Computed values

According to DFT-r2SCAN, cubic calcium hexafluorozirconate has a crystallographic density Dx of 2.62 g/cm³, an energy above the lowest-energy combination of other phases of 33 meV atom⁻¹ and a cohesive energy per atom of 5.74 eV/atom. According to r2SCAN+rVV10, LaIrI (lanthanum iridium iodide) (space group P4/nmm) has a mean atomic volume of 29.3 Å³ per atom. According to DFT-HSE06, KTaP₂O₈ (space group C2/m) has a calculated bandgap of 5.02 eV. According to DFT-r2SCAN, plutonium oxychloride (PuOCl) (space group P4/nmm) has a ΔEf of -3.13 eV/atom. Experimentally, PuOCl (P4/nmm) has a formation enthalpy of -931 kJ/mol (298 K).